First-principles data

near-interface N_O in an a-Al2O3/a-InGa3Zn2O8 stack, z = 1.8 Å into a-Al2O3 (z = 0 at interface 1), bonding neighbors: 2 Al, 1 Ga
functional: r²SCAN
remark: one site in one model; one charge is only metastable; the glass itself may hold the carrier; includes a wider rearrangement of the stack; not converged with the cell's size; the same calculation in HSE06 missed its lab check
transition level above valence band of amorphous InGa3Zn2O8 (+3/+2): 0.17 eV

defect complex of N_O and H near the interface of amorphous HfO2 on amorphous InGa3Zn2O8, 2.3 angstroms inside the InGa3Zn2O8 (amorphous) from interface 1
functional: TASK
remark: one site in one model; the passivant doesn't stay bonded at the defect; includes a wider rearrangement of the stack; its depth differs with its charge; the same calculation in HSE06 missed its lab check
transition level above valence band of amorphous InGa3Zn2O8 (+5/0): 1.02 eV